monoclinic Cd4MgSeTe4 (Cm); PBEsol; directionally averaged hole effective mass (harmonic mean): 0.205 m_e; Hill shear modulus: 13.70 GPa; Hill-averaged Young's modulus: 37.06 GPa; Poisson's ratio (Hill): 0.352; polycrystalline longitudinal sound velocity: 3.337 km/s
monoclinic Cd3S2Se2Te2Zn3 (Cm); PBEsol (remark: doubtful: the gap is so narrow that the bands may be inverted); directionally averaged hole effective mass (harmonic mean): 0.158 m_e
orthorhombic Ba4H4SeTe (Cmmm); TASK (remark: doubtful); directionally averaged hole effective mass (harmonic mean): 1.692 m_e
monoclinic H2LuO2S2Y (Pm); PBEsol; directionally averaged hole effective mass (harmonic mean): 0.953 m_e; Hill shear modulus: 33.10 GPa; Hill-averaged Young's modulus: 86.80 GPa; highest Γ-point phonon frequency of the simulation cell: 3522 cm⁻¹; ΔE_mix vs. P21/m YHOS and P21/m LuHOS: 1.327 meV per atom; Poisson's ratio (Hill): 0.311
triclinic CoIr3P4Sb4 (P1); AK13; directionally averaged hole effective mass (harmonic mean): 0.340 m_e
ZnHfN2 (R-3m); vdW-DF3-opt1; directionally averaged hole effective mass (harmonic mean): 0.497 m_e
triclinic CKN6O2 (P-1); PBEsol (remark: doubtful); directionally averaged hole effective mass (harmonic mean): 2.774 m_e
AgSnInSe3 (Cmcm); r²SCAN; directionally averaged hole effective mass (harmonic mean): 0.431 m_e
monoclinic F5GaPb (C2/c); r²SCAN (remark: doubtful: it relaxed to a cell whose proportions differ from the given one's by over 8%); directionally averaged hole effective mass (harmonic mean): 3.511 m_e
Ba4Se3Te (I4/mmm); TASK; directionally averaged hole effective mass (harmonic mean): 0.556 m_e
tetragonal Al2GaP2Sb (I-4m2); r²SCAN; directionally averaged hole effective mass (harmonic mean): 0.252 m_e
monoclinic Br6Mn2Pb (C2/m), two-dimensional crystal, 2-layer; HISS (remark: doubtful); directionally averaged hole effective mass (harmonic mean): 2.156 m_e
orthorhombic La2OSe2 (Cmc2_1); PBEsol (remark: doubtful); directionally averaged hole effective mass (harmonic mean): 0.883 m_e
orthorhombic Cl6KMn2Rb (Cmmm); BLYP (remark: doubtful); directionally averaged hole effective mass (harmonic mean): 0.720 m_e
monoclinic Ca3P3S2TeY3 (Cm); GLLB-SC; directionally averaged hole effective mass (harmonic mean): 0.689 m_e
tetragonal CsCuNa2S2 (I4/mmm); OFR2; directionally averaged hole effective mass (harmonic mean): 1.740 m_e
monoclinic Ag4S3SeTe4Y4 (Pm); r2SCAN+D3(BJ); directionally averaged hole effective mass (harmonic mean): 0.572 m_e; ΔE_mix vs. R-3m YAgSeTe and R-3m YAgSTe: 3.551 meV per atom
monoclinic Hf4S5Se5Zr (Cm); r2SCAN+D3(BJ); directionally averaged hole effective mass (harmonic mean): 0.324 m_e
triclinic ordered SnSe0.625S0.375 (P1); rev-vdW-DF2; directionally averaged hole effective mass (harmonic mean): 0.228 m_e; ΔE_mix vs. Cmc21 SnS and Cmc21 SnSe: 5.628 meV per atom
monoclinic S2Se4Zr3 (C2/m); r2SCAN+D3(BJ); directionally averaged hole effective mass (harmonic mean): 0.502 m_e
Li3YAs2 (P-3m1); r²SCAN; directionally averaged hole effective mass (harmonic mean): 0.287 m_e
Ba2InGaO5 (Cm); PBEsol; directionally averaged hole effective mass (harmonic mean): 3.758 m_e; ΔE_mix vs. C2/m Ba2In2O5 and C2/m Ba2Ga2O5: 16.11 meV per atom
Mg2Ge2Sb3As (C2); PBEsol; directionally averaged hole effective mass (harmonic mean): 0.074 m_e; ΔE_mix vs. I-42d MgGeAs2 and I-42d MgGeSb2: 6.651 meV per atom
CaPb2SnTe4 (P2/m); PBEsol (remark: doubtful); directionally averaged hole effective mass (harmonic mean): 0.076 m_e
monoclinic Bi2O4Zn (C2/m); r²SCAN; directionally averaged hole effective mass (harmonic mean): 0.993 m_e
orthorhombic Ag2AlGaO8Zn4 (Amm2); LAK (remark: doubtful); directionally averaged hole effective mass (harmonic mean): 2.811 m_e
InGaS2 (P63mc), sheet, 1 layer; rev-vdW-DF2; directionally averaged hole effective mass (harmonic mean): 3.349 m_e
orthorhombic As2BaCaCd (Cmc2_1); PBEsol; directionally averaged hole effective mass (harmonic mean): 0.209 m_e; Hill shear modulus: 29.05 GPa; Hill-averaged Young's modulus: 71.90 GPa; Poisson's ratio (Hill): 0.238; polycrystalline longitudinal sound velocity: 3.979 km/s
tetragonal Cs4HITe (I4mm); MS1; directionally averaged hole effective mass (harmonic mean): 1.598 m_e
trigonal Br6CdInRb (P312); LDA (remark: doubtful: it relaxed to a cell whose proportions differ from the given one's by over 8%); directionally averaged hole effective mass (harmonic mean): 3.517 m_e; Hill shear modulus: 5.78 GPa; Hill-averaged Young's modulus: 16.24 GPa; stiffness matrix element C11: 47.84 GPa; stiffness matrix element C12: 31.05 GPa; stiffness matrix element C13: 19.27 GPa
monoclinic AuI5K2 (C2/m); HSE06 (remark: doubtful); directionally averaged hole effective mass (harmonic mean): 0.248 m_e
orthorhombic Se3Sn2Sr (Pmc2_1); PBEsol (remark: doubtful: the gap is so narrow that the bands may be inverted); directionally averaged hole effective mass (harmonic mean): 0.259 m_e